Computed values

crystal & space group & theory & ε$_{elec}$ from r2SCAN \\
\hline
BiScHf$_2$O$_8$ & P2 & r2SCAN & 4.92 \\
CaGaGeN3 & Cc & r2SCAN & 5.09 \\
Mg4Zn4TeS7 & F-43m & r2SCAN & 4.82 \\
Hf$_2$SnO$_6$ & P4$_2$/mnm & r2SCAN & 4.24 \\